Calculated properties

Ni2CuSn (Ama2), (100) surface, 4.2 Å film; PBEsol; mean distance to the nearest neighbour: 2.481 Å; distance between the film's outermost nuclei: 2.610 Å; shortest distance between two atoms: 2.391 Å
titanium monosulfide (11-20) (No. 187), 11.3 Å thick; PBEsol; mean distance to the nearest neighbour: 2.423 Å; distance between the film's outermost nuclei: 9.999 Å; shortest distance between two atoms: 2.385 Å
LiNiO6I (11-20) (No. 149), 7.5 Å thick; PBE; mean distance to the nearest neighbour: 1.866 Å; distance between the film's outermost nuclei: 7.827 Å; shortest distance between two atoms: 1.712 Å
ε-tantalum nitride (10-10) (No. 189), 10.5 Å thick; PBEsol; mean distance to the nearest neighbour: 2.017 Å; distance between the film's outermost nuclei: 8.944 Å; shortest distance between two atoms: 1.918 Å
GaBNSb (11-20) (No. 160), 5.2 Å thick; PBEsol; mean distance to the nearest neighbour: 1.777 Å; distance between the film's outermost nuclei: 4.230 Å; shortest distance between two atoms: 1.387 Å
ThGe2 (Cmmm), (100) surface, 6.0 Å film; r²SCAN; mean distance to the nearest neighbour: 2.758 Å; distance between the film's outermost nuclei: 4.190 Å; shortest distance between two atoms: 2.484 Å
Si3N4, (0001) film, about 7 Å thick, with As for the outermost N; PBEsol; mean distance to the nearest neighbour: 1.789 Å; height between the outermost atoms: 8.265 Å; distance from a replaced site to the nearest atom of the rest of the film: 2.813 Å
PtCrSb2 (10-10) (No. 164), 10.7 Å thick; PBEsol; mean distance to the nearest neighbour: 2.694 Å; distance between the film's outermost nuclei: 9.347 Å; shortest distance between two atoms: 2.661 Å
In3P2As (100) (No. 44), 8.4 Å thick; r²SCAN; mean distance to the nearest neighbour: 2.547 Å; distance between the film's outermost nuclei: 7.005 Å; shortest distance between two atoms: 2.521 Å
cobalt (001) (No. 225), 8.7 Å thick; PBEsol; mean distance to the nearest neighbour: 2.426 Å; distance between the film's outermost nuclei: 6.867 Å; shortest distance between two atoms: 2.418 Å
hexagonal close-packed zinc (0001), 11.6 Å thick; PBEsol; mean distance to the nearest neighbour: 2.635 Å; distance between the film's outermost nuclei: 9.219 Å; shortest distance between two atoms: 2.635 Å
iron, (001) thin film, approximately 13 Å thick, with Mo on the outermost Fe sites; PBEsol; mean distance to the nearest neighbour: 2.443 Å; height between the outermost atoms: 11.53 Å; distance from a replaced site to the nearest atom of the rest of the film: 2.504 Å
As4S3Se3 (Cm), sheet, 2 layers; PBE+D3(BJ); mean distance to the nearest neighbour: 2.431 Å; height between the outermost atoms: 12.19 Å; mean spacing of the layers: 6.515 Å
Cd2Zn3S5 (R3m), (11-20) surface, 3.9 Å film; PBEsol; mean distance to the nearest neighbour: 2.282 Å; distance between the film's outermost nuclei: 2.633 Å; shortest distance between two atoms: 2.237 Å
calcium plumbate (010) (No. 55), 19.8 Å thick; PBE; mean distance to the nearest neighbour: 2.236 Å; distance between the film's outermost nuclei: 18.63 Å; shortest distance between two atoms: 2.147 Å
AgPS3 (010) (No. 12), 6.7 Å thick; PBEsol; mean distance to the nearest neighbour: 2.100 Å; distance between the film's outermost nuclei: 6.935 Å; shortest distance between two atoms: 1.981 Å
WMo (Cmmm), (010) surface, 6.7 Å film; PBEsol; mean distance to the nearest neighbour: 2.660 Å; distance between the film's outermost nuclei: 4.301 Å; shortest distance between two atoms: 2.658 Å
tantalum phosphide (110) (No. 109), 5.9 Å thick; r²SCAN; mean distance to the nearest neighbour: 2.459 Å; distance between the film's outermost nuclei: 4.915 Å; shortest distance between two atoms: 2.353 Å
tantala (010) (No. 59), 13.0 Å thick; PBEsol; mean distance to the nearest neighbour: 1.928 Å; distance between the film's outermost nuclei: 11.01 Å; shortest distance between two atoms: 1.880 Å
Li3Ga2 (R-3m), (0001) surface, 4.6 Å film; r²SCAN (remark: doubtful); mean distance to the nearest neighbour: 2.571 Å; shortest distance between two atoms: 2.562 Å
zincblende copper(I) chloride (110) (No. 216), 11.2 Å thick; PBEsol; mean distance to the nearest neighbour: 2.249 Å; distance between the film's outermost nuclei: 9.913 Å; shortest distance between two atoms: 2.224 Å
P-copper tungsten sulfide, nanosheet, N = 3 layers; PBE+D3(BJ); mean distance to the nearest neighbour: 2.261 Å; height between the outermost atoms: 12.78 Å; mean spacing of the layers: 5.084 Å
rocksalt indium nitride (001), 9.3 Å thick; PBEsol; mean distance to the nearest neighbour: 2.301 Å; distance between the film's outermost nuclei: 6.935 Å; shortest distance between two atoms: 2.298 Å
tellurium trioxide (100) (No. 62), 5.3 Å thick; PBE; mean distance to the nearest neighbour: 1.867 Å; distance between the film's outermost nuclei: 5.392 Å; shortest distance between two atoms: 1.785 Å
Mg2ZnO3 (001) (No. 71), 17.9 Å thick; PBEsol; mean distance to the nearest neighbour: 2.070 Å; distance between the film's outermost nuclei: 16.45 Å; shortest distance between two atoms: 1.997 Å
MgZnO2, (11-20) thin film, ~8 Å thick ({110} of the parent cubic lattice), outermost Mg replaced by Sn; PBEsol; mean distance to the nearest neighbour: 2.026 Å; height between the outermost atoms: 6.648 Å; distance from a replaced site to the nearest atom of the rest of the film: 2.242 Å
C11b molybdenum disilicide (001), 11.8 Å thick; PBE; mean distance to the nearest neighbour: 2.558 Å; distance between the film's outermost nuclei: 10.26 Å; shortest distance between two atoms: 2.511 Å
CsYHgSe3 (Cmcm), (110) surface, 12.2 Å film; r²SCAN; mean distance to the nearest neighbour: 2.821 Å; distance between the film's outermost nuclei: 11.99 Å; shortest distance between two atoms: 2.471 Å
Al5GaN6 (10-10) (No. 157), 4.7 Å thick; PBEsol; mean distance to the nearest neighbour: 1.830 Å; distance between the film's outermost nuclei: 3.231 Å; shortest distance between two atoms: 1.795 Å
Ni2CuZn (Fm-3m), (110) surface, 6.0 Å film; PBEsol; mean distance to the nearest neighbour: 2.402 Å; distance between the film's outermost nuclei: 4.120 Å; shortest distance between two atoms: 2.369 Å
CaCuP (11-20) (No. 194), 4.0 Å thick; PBE; mean distance to the nearest neighbour: 2.427 Å; distance between the film's outermost nuclei: 1.859 Å; shortest distance between two atoms: 2.230 Å
rocksalt titanium nitride (001) (No. 225), 17.0 Å thick; PBE; mean distance to the nearest neighbour: 2.093 Å; distance between the film's outermost nuclei: 15.00 Å; shortest distance between two atoms: 1.999 Å